We ran DFT (r2SCAN) on a (110)-oriented film of Ga₂AuPt (about 9 Å thick, orientation given in the ordered crystal's axes, with aluminum in place of the outermost gallium) and found that its electron work function is 4.1 eV.